transition-state theory on optB88-vdW//r²SCAN+rVV10 gives bis(acetylacetonato)dicarbonylruthenium adsorbed on a full inhibitor layer of acetylacetone (enol) (bound by Hacac → C5H7O2* + ½ H2; 2.5 per nm²), less one molecule per cell, on bare Ru(0001) (1.57 nm² cell, gas at 10 Pa) (remark: not checked against measurements; with estimated vibrations) a log10 of the equilibrium fractional coverage by the intact molecule, ignoring reactions (250 °C) of -1.5. transition-state theory on r²SCAN+rVV10 predicts that the reaction Mo(cht)(CO)3 → C10H7MoO3* + H* (by C-H scission, on the surface's metal atoms; Mo(cht)(CO)3 = tricarbonyl(cycloheptatriene)molybdenum) at a full inhibitor layer of ethanol (bound by EtOH → C2H5O* + ½ H2; 6.7 per nm²), less one molecule per cell, on bare TiN(100) slab (10 Pa gas pressure, 1.78 nm² cell) (remark: not checked against measurements; a product has no bond to the surface, and might desorb; assumes that the H is carried off; with estimated vibrations) has a log10 of the net rate per site in s⁻¹, ignoring competing reactions (150 °C) of -23.6, a log10 of the net rate per site in s⁻¹, ignoring competing reactions (250 °C) of -19.7 and a log10 of the net rate per site in s⁻¹, ignoring competing reactions (350 °C) of -17.0. optB88-vdW//r²SCAN+rVV10 predicts that the reaction C2H5S2* + H* → ethanedithiol at a full inhibitor layer of 1,2-ethanedithiol (bound by ethanedithiol + OH* → C2H5S2* + H2O; 3.3 per nm²) on a-HfO2 with a surface OH coverage of 6.7 per nm² (in-plane cell area 1.19 nm²) (remark: r2SCAN+rVV10 missed its lab check on layers' densities and losses; one patch of a glass that a learned potential made) has an activation barrier of 0.75 eV, a reaction energy (to the adsorbed products) of 0.51 eV, a reaction energy (to the separated products) of 1.76 eV and a desorption energy of the gaseous product of 1.24 eV. RPBE//r²SCAN+rVV10 predicts that the reaction HfCp(NMe2)3 → Hf(NMe2)3* + C5H5* (HfCp(NMe2)3 = (cyclopentadienyl)tris(dimethylamido)hafnium) on bare Pt(111) (1.07 nm² cell) (remark: r2SCAN+rVV10 missed its lab check on barriers; a lower path may exist; crowded by its periodic images; its electronic state is in doubt) has an activation barrier (from the adsorbed state) of 0.73 eV and a transition-state energy (relative to the separated reactants) of 1.63 eV. transition-state theory on r²SCAN+rVV10 predicts that the reaction O-H* + Si(nPr)(OMe)3 → O-Si(nPr)(OMe)2* + MeOH (Si(nPr)(OMe)3 = trimethoxy(propyl)silane) on β-Si3N4(0001) with 6.0 OH and 6.0 NH per nm² (1.50 nm² cell, gas at 10 Pa) (remark: this method missed its lab check on sticking probabilities; a lower path may exist; the slab has a lower form) has a log10 of the net rate per site in s⁻¹, ignoring competing reactions (150 °C) of -5.7, a log10 of the net rate per site in s⁻¹, ignoring competing reactions (250 °C) of -5.4, a log10 of the net rate per site in s⁻¹, ignoring competing reactions (350 °C) of -5.1 and a log10 of the net rate per site in s⁻¹, ignoring competing reactions (450 °C) of -4.9. transition-state theory on rev-vdW-DF2//r²SCAN+rVV10 predicts that the reaction [C4H9S]* + Ru(EtCp)2 → EtCp* + [C4H9S]Ru(EtCp) (Ru(EtCp)2 = bis(ethylcyclopentadienyl)ruthenium) at a full inhibitor layer of butanethiol (bound by BuSH → C4H9S* + H*; 0.7 per nm²) on dried amorphous SiO2, with strained, exposed Si and 1.4 free OH per nm² (1.45 nm² cell, gas at 10 Pa) (remark: not checked against measurements; from a constrained structure, not a true saddle; one patch of a glass that a learned potential made; the slab has a lower form; with estimated vibrations) has a log10 of the rate constant of the reaction from the adsorbed state in s⁻¹ (250 °C) of -17.0. optB88-vdW//r²SCAN+rVV10 predicts that the reaction [C2H4S2]H* + HfCl4 → [C2H4S2]HfCl3* + HCl at a full inhibitor layer of 1,2-ethanedithiol (bound by ethanedithiol → C2H5S2* + ½ H2; 6.1 per nm²) on bare Cu(111) (1.48 nm² cell) (remark: not checked against measurements) has a reaction energy (from the separated reactants to the adsorbed products) of -0.18 eV. transition-state theory on HSE06-D3(BJ)//r²SCAN+rVV10 gives the reaction Ru(dmbd)(CO)3 → Ru(dmbd)(CO)2* + CO (Ru(dmbd)(CO)3 = tricarbonyl(2,3-dimethylbutadiene)ruthenium) on NH2/OH/NH-terminated amorphous Si2N2O (1.7, 3.4 and 3.4 groups/nm², respectively) (10 Pa gas pressure, 1.18 nm² cell) (remark: r2SCAN+rVV10 missed its lab check on sticking probabilities; its edge-sharing tetrahedra may be unusually reactive; one patch of a glass that a learned potential made; the slab has a lower form) a Arrhenius activation energy of the reaction from the adsorbed state (250 °C) of 1.78 eV, a log10 of the rate constant of the reaction from the adsorbed state in s⁻¹ (250 °C) of -3.9, a log10 of the reverse rate constant in s⁻¹ (250 °C) of 9.0 and a log10 of the reaction probability per collision (250 °C) of -15.2. rev-vdW-DF2//r²SCAN+rVV10 predicts that the reaction MoO2Cl2 → MoO2Cl* + Cl* on W(110), with half a layer of O in threefold hollows (2×1) (1.13 nm² cell) (remark: r2SCAN+rVV10 missed its lab check on barriers; a bond of the adsorbed molecule is much longer than in the gas; a lower path may exist; a structure isn't fully relaxed; other bonds change too) has an activation barrier (from the adsorbed state) of 0.31 eV. rev-vdW-DF2//r²SCAN+rVV10 gives the reaction Mo(NtBu)2(NMe2)2 → Mo(NtBu)2(NMe2)* + NMe2* (Mo(NtBu)2(NMe2)2 = bis(tert-butylimido)bis(dimethylamido)molybdenum) on clean Co(0001) (in-plane cell area 1.47 nm²) (remark: r2SCAN+rVV10 missed its lab check on barriers; from a constrained structure, not a true saddle) an activation barrier (from the adsorbed state) of 0.12 eV and a transition-state energy (relative to the separated reactants) of -2.07 eV. optB88-vdW//r²SCAN+rVV10 predicts that MoO2Cl2 adsorbed on a full inhibitor layer of (dimethylamino)trimethylsilane (bound by SiMe3(NMe2) + H* → SiC3H9* + C2H7N; 3.3 per nm²) on Si-OH/Ge-H-terminated Si0.5Ge0.5(100), every dimer having OH on its Si and H on its Ge, on alternate sides of the row (in-plane cell area 1.22 nm²) (remark: not checked against measurements; one random arrangement of the alloy) has a molecular adsorption energy (negative if bound) of -0.54 eV. r²SCAN+rVV10 gives the reaction Ru(dmbd)(CO)3 → RuC9H10O3* (in which the surface's O-H bond parts; Ru(dmbd)(CO)3 = tricarbonyl(2,3-dimethylbutadiene)ruthenium) on hydroxylated (0001) surface of hexagonal La2O3 with 10.0 OH groups per nm² (in-plane cell area 1.20 nm²) (remark: this method missed its lab check on barriers; the slab has a lower form; the surface has many forms, and lower ones may exist) an activation barrier (from the adsorbed state) of 0.56 eV and a transition-state energy (relative to the separated reactants) of -0.28 eV.